{"compound": "indium gallium oxide (amorphous, 1 In per 5 Ga)", "system": "Ga atom (bonded to 5 O; to 4 O without the defect; 3.56 Å from the defect) at an O vacancy (charge +2; the missing O was bonded to 1 In and 2 Ga; nearest metals In at 2.3 Å, Ga at 2.5 Å, Ga at 2.9 Å, Ga at 3.1 Å and Ga at 3.3 Å)", "method": "r²SCAN", "remark": "not checked against measurements; a learned potential made the glass; includes a lasting rearrangement of the glass; without the cell's charged background, about 0.2 eV higher per unit of positive charge; with the core hole its sign may differ", "initial-state Ga 1s core-level binding energy shift relative to the Ga average in the defect-free film [eV]": 0.49, "Ga 1s binding energy shift in the initial-state approximation, relative to the same atom without the defect [eV]": -0.36}
{"compound": "unsupported (100) nanosheet comprising 6 cationic layers of orthorhombic Pca21-Hf₀.₅Zr₀.₅O₂", "system": "polar axis c, alternating Hf and Zr cation planes, 1×2 surface supercell, unpassivated, 1 Zn_Hf + 1 V_O per 51 Å² cell, dopants in the middle layers", "method": "r2SCAN on r2SCAN+rVV10 geometries", "remark": "not checked against measurements; the doped film is only metastable; includes a rearrangement of a face", "Zn incorporation energy (source: wurtzite ZnO, sink: monoclinic HfO₂) [eV per Zn]": 1.502}
{"compound": "SiH₄ adsorbed on the Si-terminated CoSi₂(111) surface pre-covered by 9.9 Cl nm⁻²", "system": "surface cell area 1.12 nm²", "method": "r2SCAN+rVV10//rev-vdW-DF2", "remark": "the same calculation in rev-vdW-DF2 missed its lab check on clean surfaces; the surface itself rearranges; the layer has a lower arrangement that the search missed; may include a further rebuilding of the surface", "binding energy to the surface (negative if bound) [eV]": -0.18, "ΔΔE_ads vs. clean surface (positive = weaker binding) [eV]": 0.02}
{"compound": "amorphous In-Zn oxide (In:Zn = 2:1)", "system": "O atom (bonded to 4 In; 3.15 Å from the defect) at an O vacancy holding one H (charge -1; as H on metal; the missing O was bonded to 3 In; nearest metals In at 1.8 Å, In at 2.1 Å, In at 2.7 Å, In at 3.5 Å and In at 3.6 Å)", "method": "LAK on r2SCAN geometries", "remark": "such values missed their lab check; a learned potential made the glass; it may ionize in a larger cell; metals trap two of the electrons, and in HSE06 such forms are almost never as stable as charge +1", "electric quadrupole coupling constant C_Q of the O-17 nucleus [MHz]": 3.14}
{"compound": "hydroxyl-terminated monoclinic HfO₂(-111) with 2.3 terminal and 2.3 bridged OH per nm²", "system": "band of the torsion of OH bonded to Hf (mixed with the Hf-O stretch of OH bonded to Hf; one mode per cell) at the reacting site before the step O-H* + InMe3 → O-InMe2* + CH4, cell area 1.3 nm²", "method": "r2SCAN+rVV10", "remark": "not checked against measurements", "IR intensity per cell from the dynamic dipole normal to the surface [km/mol]": 61}
{"compound": "conversion of the ring substituent C(CH₂)(CH₃) to C(CH)(CH₃) in adsorbed cyclo[C(C(CH₂)(CH₃))CHCHC(CH₃)(O)CHCH], with release of H* onto Ru(10-11)", "method": "optB88-vdW//rev-vdW-DF2", "remark": "not checked against measurements", "energy of reaction with all species adsorbed separately [eV]": -0.06}
{"compound": "F-43m GaSb host with selenium incorporated at 3.12% of the antimony lattice positions (5.5×10²⁰ cm⁻³)", "system": "without spin-orbit coupling, r2SCAN+rVV10 cell size and shape kept as before doping, periodically spaced neutral dopants", "method": "TASK on r2SCAN geometries", "remark": "the same calculation in HSE06 missed its lab check", "calculated bandgap shift upon doping, measured between the host-like band edges [eV]": -0.063}
{"compound": "β-Si₃N₄(0001) surface terminated with 6.0 NH₂ and 6.0 NH per nm²", "system": "band of the antisymmetric deformation of CH3 bonded to C (mixed with the scissor of CH2 bonded to two C; 3 modes per cell) at the reacting site after the step N-H* + Si(nPr)(OMe)3 → N-Si(nPr)(OMe)2* + MeOH, cell area 1.5 nm²", "method": "GGA-PBEsol", "remark": "not checked against measurements; the product may have lower forms; rough, from few k-points", "integrated IR absorption intensity per cell, summed over both in-plane polarisations [km/mol]": 12}
{"compound": "additional F atom in a-WN", "system": "averaged over structural models, half occupation of the deepest site at equilibrium with ideal-gas F₂", "method": "r²SCAN", "remark": "not checked against measurements; a cell of the glass isn't fully settled; a most stable site has a host atom moved to another place, and a lower one may have been missed; a learned potential made the glass", "lg(p_gas/bar) at 25 °C": -88.0, "lg(p_gas/bar) at 100 °C": -68.5, "lg(p_gas/bar) at 400 °C": -34.1}
{"compound": "gas-phase dissociative electron attachment e⁻ + SbCl3(NHMe2) → SbCl2(NHMe2) + Cl⁻", "method": "B2GP-PLYP-D3(BJ)//ωB97X-D3(BJ)", "remark": "not checked against measurements", "thermodynamic threshold energy at 0 K [eV]": -0.04}
{"compound": "wurtzite AlN", "space_group": "P63mc", "system": "O on N's site next to Si on Al's site, charge +1, spin 1/2, about Cs symmetry, nucleus: O with 3 Al at 1.82 Å, part of the defect, 2.6 Å from the atom with the most spin", "method": "HSE", "remark": "this charge is never the stable one", "oxygen-17 hyperfine interaction tensor eigenvalue closest to zero [MHz]": -135, "¹⁷O A-tensor eigenvalue of intermediate magnitude [MHz]": -135, "principal component of A(¹⁷O) with the largest absolute value [MHz]": -194, "core correction A1c to the ¹⁷O Fermi-contact hyperfine coupling [MHz]": 13.9}
{"compound": "F-43m AlSb host with magnesium incorporated at 3.12% of the aluminum lattice positions (5.4×10²⁰ cm⁻³)", "system": "without spin-orbit coupling, r2SCAN+rVV10 cell size and shape kept as before doping, periodically spaced neutral dopants", "method": "r²SCAN", "remark": "not checked against measurements", "rms hole–impurity matrix element times supercell volume at momentum transfer 0.51 Å⁻¹, 0.21 eV from the band edge [eV Å³]": 63}
{"compound": "amorphous In-Ga-Zn oxide (In:Ga:Zn = 1:3:6)", "system": "O atom (bonded to 1 Ga and 3 Zn at 1.83 to 2.40 Å), defect-free, quenched sample 5", "method": "LAK on r2SCAN geometries", "remark": "such values missed their lab check; a learned potential made the glass", "electric quadrupole coupling constant C_Q of the O-17 nucleus [MHz]": 2.97}
{"compound": "clean TiN(100)", "system": "C atom (bonded to 3 H and C) of intact adsorbed HNEtMe, surface coverage 0.86 nm⁻²", "method": "r2SCAN ΔSCF on r2SCAN+rVV10 geometries", "remark": "its lab check passed, but had no case like this; the hole is probably overscreened in this small cell", "BE(C 1s) relative to the Fermi edge with single-line experimental calibration [eV]": 286.44}
{"compound": "gas-phase ligand exchange between Hf(C₂H₅)F₃ and Zn(C₂H₅)₂ to form Hf(C₂H₅)₂F₂ and Zn(C₂H₅)F", "method": "ωB97M-V//ωB97X-D3(BJ)", "remark": "not checked against measurements", "ΔH_rxn at 298 K [kJ/mol]": 112.2, "reaction free energy ΔG at 100 °C and 1 bar [kJ/mol]": 112.5, "reaction free energy ΔG at 200 °C and 1 bar [kJ/mol]": 112.6, "reaction free energy ΔG at 300 °C and 1 bar [kJ/mol]": 112.7, "reaction free energy ΔG at 400 °C and 1 bar [kJ/mol]": 112.8}
{"compound": "a-In–Ga–Zn–O with cation ratio In:Ga:Zn = 3:1:1", "system": "O atom (neighbours In at 2.01 Å (which has 4 O), In at 2.14 Å (5 O), In at 2.24 Å (6 O); 2.52 Å from the defect) at an O vacancy (charge 0; the missing O was bonded to 2 In and 1 Ga; nearest metals In at 1.6 Å, Ga at 1.7 Å, In at 2.2 Å, In at 3.1 Å and Zn at 3.5 Å)", "method": "r2SCAN with half a core hole", "remark": "such values missed their lab check; a learned potential made the glass", "O K-edge XANES onset shift (same atom, with defect minus without) [eV]": -0.31, "shift in the center of gravity of the O K-edge absorption relative to the same atom without the defect [eV]": -0.38}
{"compound": "ordered Mg₀.₅Zn₀.₅O", "space_group": "No. 26", "system": "point defect Agᵢ, ordered compound, μi set to the pure elements", "method": "HSE", "remark": "a lower state may be missing; not checked against measurements", "formation energy (EF = Eg/2) [eV]": 3.47, "equilibrium charge state for a mid-gap Fermi level [e]": 1, "formation energy in the +2 charge state with the Fermi level at the valence band maximum [eV]": 1.20, "formation energy in the +1 charge state with the Fermi level at the valence band maximum [eV]": 1.54}
{"compound": "amorphous InGaZnO4", "system": "O atom (bonded to 2 In and 1 Ga; 2.69 Å from the defect) at an O vacancy with one H 4.0 Å away (charge -1; as H on metal; the missing O was bonded to 1 In, 1 Ga and 1 Zn; the metals nearest to the vacant site are Ga at 1.4 Å, In at 1.7 Å, Zn at 2.2 Å, Zn at 3.3 Å and In at 3.5 Å)", "method": "LAK on r2SCAN geometries", "remark": "such values missed their lab check; a learned potential made the glass; metals trap two of the electrons, and in HSE06 such forms are almost never as stable as charge +1; the sign means little, as η is near 1", "electric quadrupole coupling constant C_Q of the O-17 nucleus [MHz]": 4.41}
{"compound": "amorphous In-Ga-Zn oxide (In:Ga:Zn = 3:2:1)", "system": "Ga atom (bonded to 5 O; 2.49 Å from the defect) at an O vacancy holding two H (charge +2; as one H on metal and a hydroxyl; the missing O was bonded to 2 In and 2 Ga; nearest metals Ga at 1.7 Å, In at 2.3 Å, In at 2.4 Å, Ga at 2.6 Å and In at 3.5 Å)", "method": "r²SCAN", "remark": "such values missed their lab check; a learned potential made the glass", "⁷¹Ga quadrupolar coupling constant C_Q [MHz]": -18.5, "quadrupolar asymmetry parameter ηQ": 0.69}
{"compound": "ordered Hf₀.₅Zr₀.₅O₂", "space_group": "No. 4", "system": "point defect Kᵢ, ordered alloy", "method": "HSE", "remark": "a lower state may be missing; the carriers may be the host's own; a further charge may be stable; this method missed its lab check", "highest stable charge state [e]": 1, "lower end of the stable charge-state range [e]": 0.00}
{"compound": "Ga replacing As near the interface between an Al₂O₃ overlayer and cation-terminated In₀.₅Ga₀.₅As(001)", "system": "in In₀.₅Ga₀.₅As, 7.9 Å from Al₂O₃/In₀.₅Ga₀.₅As interface 2, lower cation-terminated In₀.₅Ga₀.₅As(001) face, site coordinated by 2 Ga and 2 In", "method": "r²SCAN", "remark": "one site in one model; one charge is only metastable; the same calculation in HSE06 missed its lab check", "thermodynamic charge transition level ε(+1/0) referenced to the In₀.₅Ga₀.₅As valence band maximum [eV]": -0.21, "thermodynamic charge transition level ε(-1/-2) referenced to the In₀.₅Ga₀.₅As valence band maximum [eV]": 0.56}
{"compound": "solid Ag4(C10H17N2)4 (C10H17N2 has SMILES CC1(C)CC2CC(C)(C)[N-]C2=N1)", "system": "molecular crystal, space group Fddd, 2 formula units per primitive cell, an ordered model of a disordered crystal", "method": "r2SCAN+rVV10//rev-vdW-DF2", "remark": "the same calculation in rev-vdW-DF2 missed its lab check on differences between like compounds; melting and decomposition are ignored", "log10 of the 25 °C saturation vapor pressure in Pa": -19.7, "log10 of the 275 °C saturation vapor pressure in Pa": -1.2, "log10 of the 325 °C saturation vapor pressure in Pa": 0.6, "log10 of the 375 °C saturation vapor pressure in Pa": 2.1, "solid–vapour equilibrium temperature at 1 Torr [K]": 648}
{"compound": "α-quartz silicon dioxide", "space_group": "No. 154", "system": "Ga_Si–Zr_Si center, total magnetic moment 1 μB for q = 0 and 0 μB for q = -1", "method": "r²SCAN", "remark": "the pair isn't bound at some charges; such energies were too low in their lab check", "vertical emission energy for radiative electron capture at charge state 0 [eV]": 4.25, "optical ionization energy (vertical) for hole detrapping from charge 0 [eV]": 2.36}
{"compound": "La+P co-substituted HfO₂ with the tetragonal P42/nmc structure (cation-site fractions: 3.12% La, 3.12% P)", "system": "0 GPa, Hf₃₀LaPO₆₄ quasirandom supercell, single configuration", "method": "GGA-PBEsol", "remark": "not checked against measurements; the tetragonal cell is distorted, and is tetragonal only on average", "average ion-clamped dielectric constant ε∞": 5.07}
{"compound": "SiF_ad on the Si termination of tetragonal WSi₂(112) already bearing Cl adatoms at an areal density of 4.8 nm⁻²", "system": "surface cell area 1.24 nm²", "method": "rev-vdW-DF2", "shortest Si_ads–Si_surf distance [Å]": 2.35, "d_min(Si–W), adsorbate Si to surface W [Å]": 2.81, "adsorbate F–Si bond length [Å]": 1.61}
{"compound": "indium zinc oxide (amorphous, 5 In per 1 Zn)", "system": "O atom (bonded to 3 In and 1 Zn; 3.66 Å from the defect) at interstitial H (charge +1; as a hydroxyl; nearest metals In at 2.6 Å, In at 2.6 Å, In at 2.6 Å, In at 2.8 Å and In at 3.4 Å)", "method": "LAK on r2SCAN geometries", "remark": "such values missed their lab check; a learned potential made the glass", "electric quadrupole coupling constant C_Q of the O-17 nucleus [MHz]": 2.49}
{"compound": "C diffusion along the coincidence interface of W(001) with TiN(001)", "system": "coincidence-site match of 8:9 surface cells, θ = 45°, TiN strain -0.2%, -0.2%", "method": "RPBE", "remark": "the same calculation in r2SCAN missed its lab check; an idealized interface", "excess energy of C on a substitutional site over the most favorable C configuration there [eV]": 0.25, "E(C_i) − E(most stable C state there) [eV]": 0.00}
{"compound": "a single H adatom on Ir(110)", "method": "RPBE", "remark": "the same calculation in r2SCAN+rVV10 missed its lab check on barriers", "Ea for hopping along the fast-diffusion direction [eV]": 0.122, "activation energy for surface diffusion by hopping, second-lowest-barrier direction [eV]": 0.415}
{"compound": "Si2N2O on Si(001)", "system": "Si atom (bonded to 2 O at 1.58 to 1.66 Å and 2 N at 1.72 to 1.87 Å; 2.5 Å from the defect's centre; 1.4 Å into the amorphous Si2N2O from the interface) at a Si dangling bond (backed by two N and one O) (charge +1; 3.6 Å into the amorphous Si2N2O from the interface) in a stack", "method": "HSE", "remark": "one small model of the interface", "IAO atomic charge of silicon in the electronic ground state [e]": 1.67}
{"compound": "hafnon (hafnium orthosilicate)", "system": "B_Si–Hᵢ center, q = +1, S = 1/2, approximately C1 symmetry", "method": "HSE", "net spin magnetization summed over all B sites [electrons]": -0.01, "net spin magnetization summed over all H sites [electrons]": 0.00, "net spin magnetization summed over all Hf sites [electrons]": -0.01, "net spin magnetization summed over all O sites [electrons]": 1.03, "net spin magnetization summed over all Si sites [electrons]": 0.00}
{"compound": "W_Al at the Σ7 (321)[-111] STGB in CsCl-type RuAl", "system": "boundary loaded with 3.0 solute atoms per nm²", "method": "r²SCAN", "remark": "the solute's site lies off the boundary plane", "d_min(W-Ru) [Å]": 2.54, "d_min(W-Al) [Å]": 2.92, "Bader charge qB of the W impurity [e]": 0.87, "grain boundary expansion relative to the clean boundary, measured along the boundary normal [Å]": 0.09}
{"compound": "N outdiffusion at Rh(211) (stepped surface)", "system": "surface coverage of 9.9 N atoms per nm², 7 per supercell, most weakly adsorbed atom going from its most favorable site no deeper than 2.15 Å to its most favorable surface site, the rest left on the surface", "method": "BEEF-vdW + harmonic transition-state theory on rescaled rev-vdW-DF2 geometries and vibrations", "remark": "not checked against measurements; a whole plane shifted sideways, so it may depend on the slab's size", "log10 of the rate coefficient in 1/s at 200 °C": 5.7, "log10 of the rate coefficient in 1/s at 300 °C": 7.0, "log10 of the rate coefficient in 1/s at 400 °C": 7.9}